Simulation summary

SiTaC2 [R-3m, No. 166] by PET-MAD-S 1.6 (machine-learned potential) (remark: without LO-TO splitting) → top zone-centre optical mode 817 cm^-1
cubic barium fluoride by HSE06 → calculated E_g 8.91 eV; vs experimental value: band gap 11.0 eV (cubic fluorite)